Simulation summary

Within ωB97X-D3(BJ), the transition state of the gas-phase protolysis V(N(CH3)2)4 + HCOOH → V(N(CH3)2)3(HCOO) + HN(CH3)2 (on the doublet potential energy surface) is found to have a r_V–N (breaking bond) of 1.95 Å, a bond order (Mayer) of the V–N bond undergoing cleavage of 0.71, a r_H–O (breaking bond) of 1.09 Å, a bond order (Mayer) of the H–O bond undergoing cleavage of 0.75, a bond-forming V···O distance of 2.94 Å and a BO_Mayer(V–O) of the forming bond of 0.14.